Simulation summary

| Crystal | Case | Functional | Remark | Result |
|---|---|---|---|---|
| As dangling bond (back-bonds to one As, one Ga and one In) near Al2O3 on In0.5Ga0.5As(001) with an As-terminated surface | 1.4 Å into the In0.5Ga0.5As from interface 2, the lower As-terminated (001) face of In0.5Ga0.5As against Al2O3, total charge 0, reaction: As• + NH3 → As-NH2 + H | HISS | one path at one site in one model; the bonds that change differ from those named; the released atom ends up bonded, not free; not checked against measurements | forward barrier 1.00 eV |
| amorphous InGaZnO4 with an OH coverage of 6.9 nm⁻² | etch step *In + *OH + HF(g) + NH3(g) → *In-F + H2O(g) + NH3(g) (HF turning OH into H2O, with NH3 as the proton's relay, with its F going to In), surface area of 1.16 nm² per cell | r2SCAN+rVV10 | one patch of a glass that a learned potential made; other bonds change too; the surface is metastable, as it has a lower form | length of the new In-F bond in the product 1.99 Å |
| sinoite (Si2ON2) | Sb substituting for Si | DD-RSH-CAM | the carriers may be the host's own; a charge may not be stable; this method missed its lab check | lowest stable charge -5 e |
| O interstitial near where Al2O3 meets the (0001) face of GaN | 3.1 Å into the amorphous Al2O3 from interface 1, the Ga face, (0001), of GaN against Al2O3, bonded to 2 Al + 1 O at charge 0, bonded to 3 Al at charge -2 | TASK | one site in one model; the same calculation in HSE06 missed its lab check | transition level above valence band of GaN (0/-2) 0.29 eV |